compound  symmetry  system  functional  remark  result
ErSeI  Pmmn  holes  HSE  -  Seebeck coefficient at 600 K and a carrier concentration of 1e+18 cm⁻³ 658 uV/K; Seebeck coefficient at 600 K and a carrier concentration of 1e+19 cm⁻³ 461 uV/K; Seebeck coefficient at 600 K and a carrier concentration of 1e+20 cm⁻³ 270 uV/K; Seebeck coefficient at 600 K and a carrier concentration of 1e+21 cm⁻³ 110 uV/K
ZnGa2SiAs4  I-42m  electrons  r2SCAN + SOC  -  Seebeck coefficient at 600 K and a carrier concentration of 1e+18 cm⁻³ -454 uV/K; Seebeck coefficient at 600 K and a carrier concentration of 1e+19 cm⁻³ -264 uV/K; Seebeck coefficient at 600 K and a carrier concentration of 1e+20 cm⁻³ -128 uV/K; Seebeck coefficient at 600 K and a carrier concentration of 1e+21 cm⁻³ -80 uV/K
RbCd(CO3)F  P-6m2  holes  HSE06 + SOC  The holes are so heavy that they may hop rather than move in bands, which the calculation assumes  Seebeck coefficient at 600 K and a carrier concentration of 1e+18 cm⁻³ 858 uV/K; Seebeck coefficient at 600 K and a carrier concentration of 1e+19 cm⁻³ 660 uV/K; Seebeck coefficient at 600 K and a carrier concentration of 1e+20 cm⁻³ 461 uV/K; Seebeck coefficient at 600 K and a carrier concentration of 1e+21 cm⁻³ 266 uV/K
pyrite-type magnesium ditelluride  Pa-3  electrons  HSE06 + SOC  -  Seebeck coefficient at 600 K and a carrier concentration of 1e+18 cm⁻³ -625 uV/K; Seebeck coefficient at 600 K and a carrier concentration of 1e+19 cm⁻³ -430 uV/K; Seebeck coefficient at 600 K and a carrier concentration of 1e+20 cm⁻³ -256 uV/K; Seebeck coefficient at 600 K and a carrier concentration of 1e+21 cm⁻³ -113 uV/K
Cu2MgTiSe4  I-42m  electrons  HSE06 + SOC  -  Seebeck coefficient at 600 K and a carrier concentration of 1e+18 cm⁻³ -658 uV/K; Seebeck coefficient at 600 K and a carrier concentration of 1e+19 cm⁻³ -461 uV/K; Seebeck coefficient at 600 K and a carrier concentration of 1e+20 cm⁻³ -274 uV/K; Seebeck coefficient at 600 K and a carrier concentration of 1e+21 cm⁻³ -128 uV/K
SrCa2O3  P-3m1  electrons  HSE06 + SOC  -  Seebeck coefficient at 600 K and a carrier concentration of 1e+18 cm⁻³ -613 uV/K; Seebeck coefficient at 600 K and a carrier concentration of 1e+19 cm⁻³ -415 uV/K; Seebeck coefficient at 600 K and a carrier concentration of 1e+20 cm⁻³ -224 uV/K; Seebeck coefficient at 600 K and a carrier concentration of 1e+21 cm⁻³ -73 uV/K
δ-tantalum oxynitride  -  holes  r2SCAN + SOC  -  Seebeck coefficient at 600 K and a carrier concentration of 1e+18 cm⁻³ 594 uV/K; Seebeck coefficient at 600 K and a carrier concentration of 1e+19 cm⁻³ 397 uV/K; Seebeck coefficient at 600 K and a carrier concentration of 1e+20 cm⁻³ 209 uV/K; Seebeck coefficient at 600 K and a carrier concentration of 1e+21 cm⁻³ 96 uV/K
Li5NBr2  Immm  electrons  HSE06 + SOC  -  Seebeck coefficient at 600 K and a carrier concentration of 1e+18 cm⁻³ -456 uV/K; Seebeck coefficient at 600 K and a carrier concentration of 1e+19 cm⁻³ -262 uV/K; Seebeck coefficient at 600 K and a carrier concentration of 1e+20 cm⁻³ -99 uV/K